DFT results

formula, case, method, remark, C–H distance of the forming or breaking bond in the activated complex [angstrom], H–Ru distance of the forming or breaking bond in the activated complex [angstrom], C–Ru distance of the forming or breaking bond in the activated complex [angstrom]
clean Ru(0001), "reaction Ru(EtCp)2 → C14H17Ru* + H* (by C-H scission; Ru(EtCp)2 = bis(ethylcyclopentadienyl)ruthenium) at a full inhibitor layer of (3-aminopropyl)triethoxysilane (bound by APTES → SiC9H22NO3* + ½ H2; 1.3 per nm²), surface cell area 1.57 nm²", r2SCAN+rVV10, "the inhibitors move aside, over an unknown barrier", 1.50, 1.68, 2.10